Computed values

Q: What does HSE06 give for Zr2Se3 (P21/m)?
A: The calculated band gap is 0.09 eV.